Formula  Space group  System  Method  Density of states within about 0.2 eV of the Fermi level [states/eV per atom]
Y6CSe5  C2/m  (010) surface, 17.8 Å film  r²SCAN+SOC  0.537